reaction Rh(EtCp)(cod)* → Rh(cod)* + (EtCp)* on Rh(211) precovered with 11.2 H per nm², 1.78 nm² cell, cod: 1,5-cyclooctadiene / harmonic transition-state theory on rev-vdW-DF2 (remark: this method missed its lab check on clean surfaces' barriers; may be too fast, as any rise to the separated fragments isn't counted) / log10 of the unblocked reaction probability per gas-surface encounter at 300 °C (no blocking by the layer) 0.0
MoO2I2* → MoO2I* + I* on Mo(321) precovered with 16.2 B/nm², A = 1.11 nm² / harmonic transition-state theory on rev-vdW-DF2 (remark: this method missed its lab check on clean surfaces' barriers; the search may have missed a lower arrangement of the layer; no saddle was found on the path; may be too fast, as any rise to the separated fragments isn't counted) / reactive sticking coefficient at 300 °C (log10) 0.0
the reaction Ru(tmm)(CO)3* → Ru(CH2C(CH)CH2)(CO)3* + H* on Ru(10-15) precovered with 2.4 tmm per nm², 1.69 nm² cell, tmm: trimethylenemethane / harmonic transition-state theory on RPBE//rev-vdW-DF2 (remark: the barrier may be far too high, as the path may not begin at the reactant's lowest pose; may be too fast, as any rise to the separated fragments isn't counted) / log10 of the unblocked reaction probability per gas-surface encounter at 300 °C (no blocking by the layer) -20.2